Simulation summary

orthorhombic intermetallic TiZn$_{16}$ (Cmcm)
functional: DFT-r2SCAN
absorption of a small sphere in water (400 to 700 nm): 7.2 μm²/μm³
absorption of a small sphere in water (700 to 1350 nm): 2.6 μm²/μm³

tetragonal intermetallic MoNi$_{4}$Pt$_{3}$ (I4/mmm)
functional: DFT-r2SCAN
volume: 12.9 Å³/atom